First-principles data

Q: What does G0W0 from r2SCAN give for spinel In2CdS4 (start: r²SCAN)?
A: The least direct gap by G0W0 from r2SCAN is 2.50 eV and the excess of the least direct gap over the band gap by G0W0 from r2SCAN is 0.14 eV.
In the lab, it shows a smallest direct gap of 2.62 eV (spinel, 300 K, allowed transition, optical).

Task: estimate the r2SCAN result for Y3Se3S (I4132).
Answer: bulk modulus 56 GPa

Task: estimate the r2SCAN+rVV10 with independent particles and HSE06's gap result for half-Heusler ZrNiSn (F-43m).
Answer: spread of the onset of absorption between polarisations 0.00 eV, electronic permittivity by independent particles 19.16 and absorption coefficient at 589 nm 48.21 per μm

Q: What does r2SCAN, from the Fermi surface give for ZrTa3C4 (I4/mmm)?
A: The mean plasma frequency is 6.96 eV.

Q: What does r2SCAN give for Gd2H4S (R-3m)?
A: The net magnetic moment is 0.00 μB/atom.

Q: What does r2SCAN give for Ca2CdN2 (I4/mmm)?
A: The electronic permittivity by r2SCAN is 6.55.

Q: What does Boltzmann equation in the hybrid HSE06 give for ZrMg2O4 (C2/m) (temperature: 300)?
A: The mean lattice thermal conductivity at 300 K by the Boltzmann equation in HSE06 is 13.07 W/(m K), the lattice thermal conductivity in its worst direction at 300 K by the Boltzmann equation in HSE06 is 8.89 W/(m K), the ratio of the best direction's lattice thermal conductivity to the worst's at 300 K by the Boltzmann equation in HSE06 is 1.85, the mean width of the phonons, as a share of their frequency, at 300 K by the Boltzmann equation in HSE06 is 2.16 % and the share of the lattice thermal conductivity that is tunnelling between modes at 300 K by the Boltzmann equation in HSE06 is 2.88 %.

Q: What does r2SCAN give for PdSmGe (Pnma)?
A: The volume is 20.3 Å³/atom.

Task: estimate the HSE06+D3 result for SbAsSe3 (Pnma).
Answer: calculated least direct gap 0.96 eV, density 5.95 g/cm³ and energy above competing phases 19 meV/atom

Q: What does r2SCAN give for V2CuTe4 (Pm)?
A: The bulk modulus is 51 GPa.

Task: estimate the r2SCAN+rVV10 result for Cs3In2Sb2 (Immm).
Answer: contrast of the reflectance between polarisations at 633 nm 22 points

Task: estimate the r2SCAN+U result for KFeCr2O8 (C2/m).
Answer: calculated least direct gap 2.23 eV

Q: What does r2SCANh give for double perovskite NbScCa2O6?
A: The electronic permittivity is 4.29, the lowest optical vibration at Γ is 111 cm⁻¹ and the highest vibration at Γ, with the longitudinal shift is 808 cm⁻¹.

Task: estimate the r2SCAN's bands fitted to HSE06's (with spin-orbit coupling) result for Cu2MgSiS4 (Pmn21).
Answer: band gap of the bands used, in HSE06 with spin-orbit coupling 3.08 eV

Q: What does HSEsol give for Cs2AgNbS4 (Fddd)?
A: The formation energy is -1.17 eV/atom.

Q: What does r2SCAN give for Re4As6Se3 (R3m)?
A: The density is 9.40 g/cm³, the energy above competing phases is -17 meV/atom, the cohesive energy is 4.47 eV/atom and the states at Fermi level is 0.05 per eV per atom.

Q: What does derived from AMSET without the carriers' screening of phonons (r2SCAN's bands fitted to HSE06's, with spin-orbit coupling), and from the phonons' Boltzmann equation (r2SCAN) give for orthorhombic BeSiN2 (Pna21)?
A: The peak figure of merit with holes at 600 K for the lattice scaled from 300 K is 0.0087.

Task: estimate the r2SCAN result for the (0001) face of AlPtSc (P63/mmc).
Answer: surface energy 1.45 J/m2

Q: What does r2SCAN give for YNiIn (P-62m)?
A: The density is 7.26 g/cm³, the energy above competing phases is 3 meV/atom, the cohesive energy is 4.27 eV/atom and the states at Fermi level is 0.88 per eV per atom.

Q: What does r2SCAN, for the best-conducting or the mean polarisation give for Nb4Co4Si7 (I4/mmm) (remark: above a zero of ε1 at 0.92 eV that is too damped to count)?
A: The energy of the lowest plasmon for the best-conducting or the mean polarisation is 22.17 eV.

Task: estimate the r2SCAN+U with the gap of HSE06, with independent particles result for rhombohedral FeF3 (R-3c).
Answer: film's extinction coefficient k at 248 nm 0.00 and film's refractive index n at 248 nm 1.87

Task: estimate the r2SCAN result for the (116) face of Ir2USi2 (I4/mmm).
Answer: surface energy 1.90 J/m2

Q: What does r2SCAN give for scheelite-type HfGeO4?
A: The electronic permittivity is 4.34, the lowest optical vibration is 144 cm⁻¹ and the highest vibration at Γ, with the longitudinal shift is 830 cm⁻¹.

Task: estimate the HSE06 result for AuLuO2 (R-3m).
Answer: lattice thermal conductivity along a at 300 K by the Boltzmann equation in HSE06 13.58 W/(m K), lattice thermal conductivity along b at 300 K by the Boltzmann equation in HSE06 13.58 W/(m K), lattice thermal conductivity along c at 300 K by the Boltzmann equation in HSE06 20.14 W/(m K), free path beyond which half of the heat is carried at 300 K by the Boltzmann equation in HSE06 97.8 nm, mean lattice thermal conductivity with one isotope of each element at 300 K by the Boltzmann equation in HSE06 15.77 W/(m K) and share of the heat-carrying phonons' scattering that is by four-phonon collisions at 300 K by the Boltzmann equation in HSE06 13.8 %